Computed values

Crystal	Space group	Method	Remark	Magnetic moment [μB/atom]
magnesium zinc phosphide MgZn2P2	P-3m1, no. 164	r2SCAN+rVV10	-	0.00
sodium iron oxide NaFe3O5	Pnnm, no. 58	r2SCAN+U	-	0.00
CsBe2(BO3)F2	R32, no. 155	r2SCAN	-	0.00
terbium thulium niobium oxide Tb2TmNbO7	Cm, no. 8	PBE	4f moments left out	0.00
Ag2NiF6	P21/c	r2SCAN	-	0.00
ilmenite CdSnO3	R-3	r2SCAN	-	0.00
barium zinc hydride BaZnH4	F-43m, no. 216	r2SCAN	-	0.00
Ti4Nb3Ga	P4/mmm	PBE	-	0.00
potassium barium gadolinium oxide KBa2GdO4	I-42m, no. 121	r2SCAN	the magnetic order is undecided	0.88
(H3O)Cl2	C2/m, no. 12	r2SCAN+D4	-	0.00
La4N2Se3	C2/c	r2SCAN	-	0.00
ZrCoRuAl intermetallic	P4_2/mmc, no. 131	r2SCAN	-	0.00
YNi4Ga intermetallic	Cmmm, no. 65	r2SCAN	-	0.00
lithium manganese iron fluoride Li3MnFe2F12	I4_1md, no. 109	HSE06	-	0.00
NaIrIn4 intermetallic	Fmmm, no. 69	r2SCAN	-	0.00
SrZrF6	Fm-3m	PBE0	-	0.00